DFT results

rev-vdW-DF2//r²SCAN+rVV10 gives the reaction O(surface) + F2(g) → 2 F(surface) + 1/2 O2(g) on siloxane-bridged (0001) surface of α-quartz SiO2, initially bare, after substitution of 2 F for each of 4.9 O atoms per nm² (periodic surface cell, 1.44 nm² in area) (remark: not checked against measurements; a rebuilt layer, which a real surface needn't reach) a mean reaction energy (from zero up to this coverage) of -4.56 eV.